crystal & symmetry & case & experiment & theory & remark & me* [m₀] \\
\hline
Ag3Hg2In3Se8 & P-4 & - & - & HISS & - & 0.09 \\
La2YSb3O8I2 & I4mm & - & - & DFT (PBEsol) & - & 0.80 \\
Cs2MgFeH6 & P-3m1 & - & - & SG4 & - & 1.03 \\
CaO3 & Aea2 & - & - & DFT (r2SCAN) & - & 1.47 \\
Cs3Na3As2 & R-3m & - & - & r²SCAN-L & - & 0.17 \\
MgCd2STe2 & P3m1 & - & - & HSEsol & - & 0.16 \\
ZrSnS4 & C2/m & isolated sheet, 1 ML & - & DFT (LDA) & - & 0.75 \\
In3GaP3Sb & Amm2 & - & - & mBEEF & - & 0.06 \\
InAsO4 (indium(III) arsenate) & I4_1/amd & - & - & r²SCAN+rVV10 & - & 0.25 \\
GaAlSe3 & C2/m & - & - & vdW-DF-C09 & - & 0.18 \\
TlHF2 & C2/m & - & - & optPBE-vdW & - & 0.58 \\
Ge2SnSiO8 & Imm2 & - & - & TASK & - & 0.31 \\
ZrSi2O6 & C2/c & - & - & DFT (r2SCAN) & doubtful & 4.23 \\
gamma-indium monoselenide & - & isolated sheet, 1 ML & - & SCAN+rVV10 & - & 0.19 \\
KTaO3 (KTO) & Amm2 & - & KTaO3 (phase not stated): electron mass 0.8 m_e (n-type, slightly oxygen-deficient, from transport, transport measurements) & DFT (r2SCAN) & - & 0.42 \\
HfTiSiGeO8 & Imm2 & - & - & DFT (PBEsol) & - & 0.85 \\
In2GaP2As & Cm & - & - & DFT (PBEsol) & - & 0.04 \\
CaMnCl6 & C2 & - & - & DFT (r2SCAN) & - & 1.69 \\
CaF2 & Fm-3m & - & - & DFT (PBEsol) & - & 0.55 \\
SrTeF6 & C2/m & - & - & DFT (PBEsol) & doubtful & 1.15 \\
Cu2ZnSiS3Se & Cm & - & - & hybrid DFT (HSE06) & - & 0.22 \\
CaAl2O4 (monocalcium aluminate) & P2_1/m & - & - & BLYP & doubtful & 1.39 \\
SiGeC2 & Pmn2_1 & - & - & DFT (r2SCAN) & - & 0.36 \\
Na5H4F & C2/m & - & - & WC & - & 0.54 \\
Ga3BP4 & Amm2 & - & - & DFT (PBEsol) & - & 0.29 \\
CdZn4S3Se2 & I-4m2 & - & - & DFT (r2SCAN) & - & 0.16 \\
Ge3S2I2 & C2/m & isolated sheet, 1 ML & - & hybrid DFT (HSE06) & - & 0.16 \\
RbAgHgTe2 & C2/m & - & - & DFT (r2SCAN) & doubtful & 0.14 \\
orange mercury(II) iodide & I4_1/amd & - & HgI2 (phase not stated): electron mass 0.36 m_e (in the basal plane, polaron mass, at 5 K or lower, cyclotron resonance) & rVV10 & - & 0.15 \\
TlAlPo2 & I4/mcm & - & - & SCAN+rVV10 & - & 0.29 \\
BiSb3SeTe5 & Cm & - & - & r²SCAN+D3(BJ) & - & 0.14 \\
MgAcReO6 & P312 & - & - & DFT (PBEsol) & - & 1.07 \\